1. monoclinic SnSTe (space group C2), H_i× defect, 24-atom cell: r2SCAN+SOC near-Fermi-level density of states (DOS, window half-width ≈ 0.4 eV) 0.213 states/eV per atom
2. hexagonal Sn3Ni2RhSc3 (10-10) surface (space group P-62m), 18.8 Å film: HSE06 near-Fermi-level density of states (DOS, window half-width ≈ 0.2 eV) 0.359 states/eV per atom
3. tetragonal Y4SiGeS2 (space group I-4m2): optB88-vdW near-Fermi-level density of states (DOS, window half-width ≈ 0.2 eV) 0.201 states/eV per atom
4. rhombohedral CuSc4YS8 (space group R3m), Br_S defect (next to 1 Cu and 3 Sc), 1 in 16: BEEF-vdW (remark: doubtful: it includes the strain energy of another functional's geometry) substitutional energy 0.42 eV
5. tetragonal Al2Zn2Mg (space group I4/mmm): LDA near-Fermi-level density of states (DOS, window half-width ≈ 0.2 eV) 0.287 states/eV per atom
6. cubic TlNaRb2F6 (space group Fm-3m), Sn_Tl defect, 1 in 4: TM computed largest eigenvalue gap in the neighborhood of the Fermi level 3.629 eV, computed E_gap (HOMO-LUMO) 0.000 eV
7. tetragonal AlInLi2Se4 (space group I-42m), V_In× defect, 40-atom cell: r2SCAN+D3(BJ) net spin magnetisation per cell 1 μ_B, largest single-site spin moment (m_max) 0.269 μ_B
8. Sc5SiS5 (space group C2/m), neutral S-on-Si antisite, 44-atom cell, from the pure elements: vdW-DF3-opt1 (remark: doubtful: it includes the strain energy of another functional's geometry) formation enthalpy -2.88 eV